DFT results

## CsLiLu2Se4 [R-3m]
PBEsol, on the structure from r2SCAN+rVV10, of the electrons alone, at long wavelengths results
refractive index in PBEsol: 2.549
birefringence in PBEsol: 0.231

## KAuH2 [I4/mcm]
PBEsol, on the structure from r2SCAN+rVV10, of the electrons alone results
refractive index in PBEsol: 2.454
birefringence in PBEsol: 0.266

## NaMgAs [Pnma]
PBEsol, on the structure from HSEsol, of the electrons alone, at long wavelengths results
refractive index in PBEsol: 3.009
birefringence in PBEsol: 0.070

## Cs2PdF4 [P4_2/mnm]
PBEsol, on the structure from r2SCAN+rVV10, of the electrons alone results
refractive index in PBEsol: 1.555
birefringence in PBEsol: 0.014

## ZnV2O6 [P-1]
PBEsol, on the structure from r2SCAN, of the electrons alone results
refractive index in PBEsol: 1.646
birefringence in PBEsol: 0.113